Calculated properties

revPBE+D3(BJ) run on Al2B3As3P2 [Cm] (remark: doubtful: it includes the strain energy of another functional's geometry) finished: ΔH_mix relative to Al2B3P5 (Cm) and Al2B3As5 (Cm) = 21.56 meV per atom